Calculated properties

- Ba$_{2}$PbAmO$_{6}$ (P$\bar{1}$, triclinic): r2SCAN shifted to the HSE06 gap calculated excess of the optical onset over the energy gap 0.27 eV, direct optical absorption onset E$_{onset}$ at 10 μm⁻¹ 2.24 eV, α$_{dir}$(589 nm) 0.00 per μm, η$_{max}$ of an ideal 0.5 μm thick solar cell (direct transitions only) 15.3 %